Computed values

At the GGA-PBEsol level, NbPt₂ in Immm (lattice fixed to that of VPt₂) shows a frequency of the lowest Γ-point optical mode (negative values denote imaginary frequencies) of 134.9 cm-1.

According to MACE-MPA-0 (machine-learned potential), TiSn₂SiO₈ in P1̄ has a frequency of the lowest Γ-point optical mode (negative values denote imaginary frequencies) of 66.55 cm-1.

According to GGA-PBEsol, CdHgZn2S4 in P3m1 (+1% biaxial strain in the (10-10) plane) has a frequency of the lowest Γ-point optical mode (negative values denote imaginary frequencies) of 30.17 cm-1.

According to MACE-MPA-0 (machine-learned potential), La4CuAlO8 in C2/m has a frequency of the lowest Γ-point optical mode (negative values denote imaginary frequencies) of -89.03 cm-1.

At the Tersoff (force field) level, quartz (silica) in P3₁21 (+2.25% biaxial strain parallel to (0001)) shows a frequency of the lowest Γ-point optical mode (negative values denote imaginary frequencies) of 139.8 cm-1.

According to MACE-MPA-0+D3(BJ) (machine-learned potential), Hf₅S₉Se in P3m1 has a frequency of the lowest Γ-point optical mode (negative values denote imaginary frequencies) of 11.28 cm-1.

According to CHGNet 0.3.0 (machine-learned potential), L12 AuAg₃ in Pm3̄m (lattice fixed to that of MgAg₃) has a frequency of the lowest Γ-point optical mode (negative values denote imaginary frequencies) of 67.99 cm-1.

According to LDA, InGaS₂ in P6₃mc has a frequency of the lowest Γ-point optical mode (negative values denote imaginary frequencies) of 26.06 cm-1.